DFT results

Within SevenNet-0 (machine-learned potential), a neutral missing zirconium atom (v_Zr) in HfZr₂Cr₂N₅ in C2/m, #12 (30 atoms per supercell, pure elements as reference) is found to have an E_form of 2.6 eV.

Within vdW-DF-C09, the neutral lithium interstitial (Liᵢ) in Ca₄Bi₆O₁₃ in Amm2, #38 (46 atoms per supercell, pure elements as reference) (remark: doubtful: it includes the strain energy of another functional's geometry) is found to have an E_form of -0.9 eV.

Within HSE06 hybrid DFT, a neutral missing antimony atom (v_Sb) in Na₃Mn₂SbO₆ in C2/m, #12 (48 atoms per supercell, pure elements as reference) (remark: doubtful: two programs disagree under PBEsol) is found to have an E_form of 4.3 eV.

Within HSE06 hybrid DFT, a neutral phosphorus antisite on the aluminum site (P_Al) in Ga₂Al₂P₃Sb in C2, #5 (32 atoms per supercell, pure elements as reference) (remark: doubtful: it includes the strain energy of another functional's geometry) is found to have an E_form of 3.1 eV.